Calculated properties

- β-ZrF₄(100) with one extra ZrF₄ unit, reaction ZrH2* + F* + SiH4(g) → ZrH3* + SiH3F(g) at the added Zr atom (originally bonded to 6 F), 1.54 nm² surface cell: ωB97M-V//r2SCAN+rVV10 (remark: not checked against measurements) reaction energy of the ligand's uptake 0.93 eV
- bare W(110) slab, one impact of a neutral 5 eV Cl atom, at normal incidence, lateral offsets 0.87 Å from W at the top and 0.84 Å from W 2.1 Å down from the top, surface at 0 K, at F_max on the projectile: r2SCAN molecular dynamics (remark: one trajectory, not a mean) force on the projectile 28.5 eV/Å, distance from the projectile to the nearest W atom 1.76 Å, depth of the projectile (below the host's highest atom, negative above it) -1.46 Å
- hexagonal Ti₅Si₃ [P6₃/mcm], Mn₅Si₃-type, uniaxial tension along [0001], other stress components relaxed: r2SCAN (remark: not checked against measurements; run without spin, though a magnetic state lies lower at the highest stress; in r2SCAN an instability sets in before the peak) engineering tensile strain at the peak stress 22.5 %
- [Co(C₆H₆NO₆)(H₂O)₂]⁻(aq), octahedral, quartet, ligand bound by 1 amine N and 3 carboxyl O; ligand, in any protonation state: nitrilotriacetate: B3LYP-D4/C-PCM with 12 explicit outer waters mean bond length from Co to the ligand's carboxyl O 2.092 Å, mean bond length from Co to the ligand's amine N 2.200 Å, mean bond length from Co to water 2.147 Å, number of hydrogen bonds donated to the outer waters 4, number of hydrogen bonds accepted from the outer waters 8
- single Cu adatom at a triangular-microfacet step edge (B step) on the (0001) face of Zn: transition-state theory on RPBE with r2SCAN+rVV10's prefactor (remark: the same calculation in r2SCAN+rVV10 missed its lab check on barriers; only a scale, as the barrier is under 3 kT) rate per path of hopping on the terrace (25 °C) 4.4e+11 s⁻¹, rate per path of hopping on the terrace (100 °C) 6.2e+11 s⁻¹, rate per path of hopping on the terrace (250 °C) 9.2e+11 s⁻¹, rate per path of hopping on the terrace (400 °C) 1.1e+12 s⁻¹
- gaseous Cr(CO)4(NH3), name: amminetetracarbonylchromium: G0W0@ωB97X-D3(BJ)//ωB97X-D3(BJ) (remark: not checked against measurements) binding energy of occupied level 1 (counted from the highest, with levels of like energy grouped) 7.2 eV, binding energy of occupied level 2 (counted from the highest, with levels of like energy grouped) 7.4 eV, binding energy of occupied level 3 (counted from the highest, with levels of like energy grouped) 13.3 eV, binding energy of occupied level 4 (counted from the highest, with levels of like energy grouped) 13.4 eV, binding energy of occupied level 5 (counted from the highest, with levels of like energy grouped) 13.6 eV, binding energy of occupied level 6 (counted from the highest, with levels of like energy grouped) 14.4 eV
- an O vacancy with added F near the interface of monoclinic HfO2(001) on amorphous SiO2, 2.0 Å into the amorphous SiO2 from interface 1: HSE06 (remark: one site in one model; not checked against measurements) passivation reaction energy (negative if exothermic) exchanging atoms with F2 molecules (Fermi level at mid-gap of monoclinic HfO2) -4.71 eV, passivation reaction energy (negative if exothermic) from HF, releasing 1/2 H2 (Fermi level at mid-gap of monoclinic HfO2) -1.81 eV
- diamond cubic Si [Fd-3m], Te on Si's site next to interstitial O, charge +1, spin 1/2, about Cs symmetry, nucleus: Si with 4 Si at 2.35 to 2.36 Å, 3.63 Å from the atom with the most spin, mean of 2 alike: r2SCAN on HSE06 geometries (remark: probably depends on the cell's size; rough, as it's sensitive to the k-mesh; the isotropic part lacks core polarization) isotropic ²⁹Si hyperfine coupling a -14.9 MHz, axial ²⁹Si hyperfine coupling b (A∥ = a + 2b) -0.63 MHz